DFT results

Q: What does DFT-PBEsol give for CrPd5P (space group P4/mmm)?
A: The formation energy is -0.33 eV/atom.

Q: What does PBE0 give for Rb2GeBr3Cl2I (space group Cm) (Cm atomic arrangement with 50% mixed pairs)?
A: The computed band gap is 2.02 eV.

Task: estimate the DFT (LDA) result for BaRuPF (space group P4/nmm) (+2% uniaxial strain along [100]).
Answer: computed band gap 0.00 eV

Q: What does HSE06+D3(BJ) give for C20H19NO4 (space group P-1) (remark: doubtful)?
A: The mean electron effective mass is 9.01 m_e.